Simulation summary

zinc-blende silicon carbide, H(i)-V(Si) associate, 3C polytype, charge -1, spin 1, about C3v symmetry, nucleus: C with 3 Si at 1.83 Å, with the most spin, mean of 3 alike
functional: PBEsol on HSE06 geometries
carbon-13 contact hyperfine coupling: 48.0 MHz
b(¹³C) (where A∥ = a + 2b): 20.3 MHz
site spin magnetisation (Voronoi-cell integration): 0.467 electrons

diamond (carbon), H(i)-V(C) associate, charge -2, spin 1/2, about Cs symmetry, nucleus: C with 4 C at 1.54 to 1.56 Å, 2.45 Å from the atom with the most spin, mean of 2 alike
functional: PBEsol on HSE06 geometries
carbon-13 contact hyperfine coupling: 23.9 MHz
b(¹³C) (where A∥ = a + 2b): 2.98 MHz
site spin magnetisation (Voronoi-cell integration): 0.025 electrons